[PET-OMat-S (machine-learned potential)] Al₃Ga₃PAs₅ (R3): atomic volume = 23.2 A^3/atom
[PBEsol] RbAg₃Se₂ (P-3m1), As_{Se}, 1 of 12 replaced (remark: doubtful: the moment doesn't fit the electron count, so bands are partly filled on this k-mesh): calculated widest DOS gap near the Fermi level EF = 1.306 eV, calculated ε(lowest unoccupied) − ε(highest occupied) = 0.000 eV
[PBEsol] Sc₄SnSe₃ (Cmmm): atomic volume = 20.9 A^3/atom
[r2SCAN] BaMgAu, (101) film, about 12 Å thick (on the ordered crystal's own axes), with Si for the outermost Au: N(E) within ~0.2 eV of EF = 0.642 states/eV per atom
[HSE06] m-hafnia: calculated widest DOS gap near the Fermi level EF = 5.686 eV, calculated ε(lowest unoccupied) − ε(highest occupied) = 5.686 eV; vs measured: band gap = 5.7 eV (monoclinic)
[r2SCAN+SOC] La₄As₂SbBi (P2/m), neutral Hᵢ, cell size N_atoms = 32 (remark: doubtful: the average over energy may be far from the value at the Fermi level itself, and can even change the other way): N(E) within ~0.4 eV of EF = 0.280 states/eV per atom
[r2SCAN+rVV10] La₃LuO₆ (R-3): calculated widest DOS gap near the Fermi level EF = 4.074 eV, calculated ε(lowest unoccupied) − ε(highest occupied) = 4.074 eV
[optB88-vdW] LaFeAl₂O₆ (R3), F_{O} (site 1 of 2), x_F = 16.7% (remark: not the ground state): calculated widest DOS gap near the Fermi level EF = 1.219 eV, calculated ε(lowest unoccupied) − ε(highest occupied) = 0.257 eV
[EAM (force field)] Co₂Ag₂Cu (11-20) surface (R3m), 6.6 Å thick film: surface energy = 1.37 J/m^2
[rev-vdW-DF2] RuCuAl₂ (Fm-3m), Cd_{Al}, 1 of 16 replaced: ΔE_sub = 1.69 eV
[r2SCAN+rVV10] WMo3S2Se6 (Pmm2), Fe substituting for Mo (site 2 of 3), 1 in 6: cell length a = 3.264 Å, b = 12.90 Å, lattice parameter c = 5.691 Å, average distance from the dopant site to its 6 nearest neighbors = 2.445 Å, ΔV/V (per-atom volumes) = -0.312 %
[PBEsol+DMFT] D019 WCo₃ (P6₃/mmc): max. long-lived d moment (PM state) = 0.212 Bohr magnetons, largest unscreened (instantaneous) d-shell local moment = 1.453 Bohr magnetons
[r2SCAN+D3(BJ)] NbMoS2Se2 (P3m1), I substituting for Se (next to 3 Nb), 1 in 8: ΔE_sub = 0.07 eV
[LDA] Mg₆ZnAl (P-6m2), neutral Va_{Zn}, 48-atom supercell, elemental reference states: ΔEf = 0.86 eV
[r2SCAN] Mo5B3 (Fmmm), C substituting for B (10-fold site), 1 in 12: ΔE_sub = 2.03 eV
[HSEsol] Hf₆CoPd₂ (010) surface (Amm2), 13.7 Å thick film (remark: doubtful: it includes the strain energy of another functional's geometry): surface energy = 1.63 J/m^2